When substitutional iron on the cobalt site (next to 8 Co and 4 Rh) in Rh4Co5 (space group I4/mmm, No. 139) (1 in 15) is calculated with GGA-PBEsol, the energy of substitution is -0.08 eV.

We ran optB86b-vdW on substitutional titanium on the vanadium site in VRuRhZn (space group F-43m, No. 216) (1 in 8) (remark: doubtful: it includes the strain energy of another functional's geometry) and found that its energy of substitution is -1.05 eV.

When substitutional nitrogen on the sulfur site (6-fold site) in Ca3Sc3ZnS8 (space group R-3m, No. 166) (1 in 16) is calculated with GGA-PBEsol, the energy of substitution is 1.18 eV.

We ran GGA-PBEsol on substitutional gold on the silver site (13-fold site) in Ag4CuIn (space group P4/mmm, No. 123) (1 in 16) and found that its energy of substitution is -0.30 eV.

When Al substituting for In (site 1 of 4) in In2SeS (space group P63mc) (1 in 24) is calculated with HSE06+D3(BJ), the energy of substitution is -0.46 eV.

When substitutional gold on the magnesium site in Mg2Sn2P3As (space group C2, No. 5) (1 in 12) is calculated with r²SCAN+rVV10, the energy of substitution is 2.26 eV.

We ran HSE on substitutional phosphorus on the carbon site in Ge3SiC (space group C2/m, No. 12) (1 in 6) and found that its energy of substitution is -1.92 eV.

When substitutional palladium on the niobium site in A15 Nb3Pt (1 in 24) is calculated with GGA-PBEsol, the energy of substitution is -0.17 eV.

When Sn substituting for As in La2PdZnAs2O2 (space group P-4m2) (1 in 8) is calculated with vdW-DF3-opt2 (remark: doubtful: it includes the strain energy of another functional's geometry), the energy of substitution is 0.43 eV.

We ran MS0 on Ca substituting for Ti in 1T-TiS2 (space group P-3m1) (1 in 9) (remark: doubtful: it includes the strain energy of another functional's geometry) and found that its energy of substitution is 2.57 eV.

We ran HSE on substitutional tin on the silicon site (site 5 of 5) in HfCo2NiSi5 (space group P3m1, No. 156) (1 in 20) and found that its energy of substitution is 1.04 eV.

We ran MACE-MPA-0+D3(BJ) (machine-learned potential) on Ge substituting for Bi (site 3 of 3) in Bi3InTe6 (space group Cm) (1 in 9) (remark: doubtful) and found that its energy of substitution is 0.41 eV.

We ran HSE on substitutional iron on the nickel site in MgNi2P2 (space group I4/mmm, No. 139) (1 in 10) and found that its energy of substitution is 1.37 eV.

We ran r²SCAN+rVV10 on Au substituting for Ca in K2NiF4-type Ca2SiO4 (space group I4/mmm) (1 in 10) (remark: doubtful: it includes the strain energy of another functional's geometry) and found that its energy of substitution is 8.96 eV.

We ran SevenNet-l3i5 (machine-learned potential) on substitutional zinc on the phosphorus site in Pu4As3P (space group Pm-3m, No. 221) (1 in 4) and found that its energy of substitution is 2.52 eV.

When substitutional sulfur on the silicon site (11-fold site) in Fe3Al2Si3 (space group P-1, No. 2) (1 in 12) is calculated with r²SCAN, the energy of substitution is 1.51 eV.